Al₃Ni₅ (Cmmm, No. 65), +2% (100) biaxial strain, out-of-plane dimension fixed
functional: r2SCAN
mean nearest-neighbour (NN) spacing: 2.456 Å
min. Ni–1NN distance: 2.401 Å
maximum first-shell bond length around nickel: 2.936 Å